Calculated properties

When barium metaantimonate (BaSb2O6) (P-31m) is calculated with r²SCAN, the shear modulus is 43.6 GPa, the Young's modulus E is 114 GPa, the Poisson coefficient is 0.30, the mass density is 5.56 g/cc, the bulk modulus is 88.1 GPa and the universal anisotropy factor A_U is 1.2.

We ran r²SCAN on Hf3In4 (P4/mbm) and found that its shear modulus is 41.1 GPa, its Young's modulus E is 107 GPa, its Poisson coefficient is 0.30, its mass density is 10.2 g/cc, its bulk modulus is 86.7 GPa and its universal anisotropy factor A_U is 0.42.